formula; system; theory; quadrupole coupling eQVzz/h of ⁶⁹Ga [MHz]; net spin on the atom (in its Voronoi cell) [electrons]
gallium nitride; Fe–vacancy defect pair (FeGa–VN), charge 0, spin 2, about Cs symmetry, nucleus: Ga with 4 N at 1.95 Å, 3.22 Å from the atom with the most spin; PBEsol on HSE06 geometries; -3.60; 0.011